{"formula": "MgGa6SiO12", "sg": "R-3", "xc": "DFT-HSE06", "calculated band gap [eV]": 4.72}